{"compound": "amorphous SiO2 with 4.1 OH per nm²", "system": "band of the bend of OH bonded to Si (mixed with the rock of CH2 bonded to C and N; rock of CH3 bonded to C; the 2nd highest in wavenumber of 3 such; 2 modes per cell) at the reacting site after the step O-H* + Hf(NEtMe)4 → O-Hf(NEtMe)3* + HNEtMe, 1.5 nm² cell", "method": "rev-vdW-DF2", "remark": "such values missed their lab check in r2SCAN+rVV10; one small patch, and a learned potential made the glass; the product may have lower forms", "harmonic wavenumber (intensity-weighted mean) [cm-1]": 1149}
{"compound": "disilicon dinitride oxide", "space_group": "Cmc21", "system": "complex formed by the hydrogen interstitial and an oxygen vacancy defect, charge -2, C1 symmetry, local vibrational mode: the only one, mainly a stretch of Si-H", "method": "HSE06 at r²SCAN's lattice", "harmonic wavenumber [cm-1]": 1831}
{"compound": "beta-trisilicon tetranitride", "system": "complex formed by silicon on the nitrogen site and substitutional hafnium on the silicon site, charge +4, Cs symmetry, local vibrational mode: the highest of 4 found about its light atoms, mainly a stretch of N-Si", "method": "RPBE at r²SCAN's lattice", "remark": "further local modes may be missing; may lie within the host's longitudinal optical band", "harmonic wavenumber [cm-1]": 1140}
{"compound": "H-saturated Si(100)-2×1 (two H per dimer, one on each Si)", "system": "gain peak (mostly the symmetric C-H stretch of CH2 bonded to C and N) in the infrared difference spectrum (after less before, reacting groups only, field normal to the surface, 20 cm-1 line width) of the step Si-H* + Hf(NEtMe)4 → Si-Hf(NEtMe)3* + HNEtMe, 1.2 nm² cell", "method": "r²SCAN+rVV10", "remark": "the product may have lower forms", "harmonic wavenumber [cm-1]": 2892}
{"compound": "4H-carborundum", "space_group": "P63mc", "system": "complex formed by the hydrogen interstitial and carbon on the silicon site, 4H polytype, charge +1, Cs symmetry, local vibrational mode: the 3rd highest of 6", "method": "HSE06 at r²SCAN's lattice", "remark": "may lie within the host's longitudinal optical band", "harmonic wavenumber (96-site cell, one k-point) [cm-1]": 1027}
{"compound": "monoclinic HfO2", "space_group": "P21/c", "system": "interstitial H next to interstitial N, charge 0, C1 symmetry, local vibrational mode: the 2nd highest of 4, a bend or wag of H across its bond to N", "method": "HSE06 at r²SCAN's lattice", "harmonic wavenumber [cm-1]": 1483}
{"compound": "2H-WSe2", "space_group": "P63/mmc", "system": "vacancy of W next to interstitial H, 2H polytype, at the measured lattice, charge -1, C2v symmetry, local vibrational mode: the highest of 3, an asymmetric W-H-W stretch", "method": "DFT (PBEsol)", "remark": "the ground state's spin is unsure; may depend on the cell's size and k-points; rough, as the stretch pulls hard on its neighbours", "harmonic wavenumber [cm-1]": 1258}
{"compound": "indium gallium zinc oxide", "space_group": "P2/m", "system": "substitutional phosphorus on the oxygen site, Ga and Zn ordered in rows, charge +1, C1 but nearly Cs symmetry, local vibrational mode: the only one, mainly a stretch of O-P", "method": "r2SCAN meta-GGA", "remark": "its lab check passed, but had no case like this; the structure may be metastable in r2SCAN; may lie within the host's longitudinal optical band", "harmonic wavenumber [cm-1]": 729, "harmonic wavenumber (¹⁸O in place of ¹⁶O at an O 1.70 Å from the defect's P) [cm-1]": 717}